When Zn on Ru's site at the coherent twin boundary on (111) in Ru (space group Fm-3m) is calculated with PBEsol on r²SCAN geometries (remark: not checked against measurements; the reference site may not be converged), the segregation energy at the site closest to the fault plane (negative = bound) is 0.122 eV and the minimum segregation energy among sites near the fault, negative if attractive is -0.086 eV.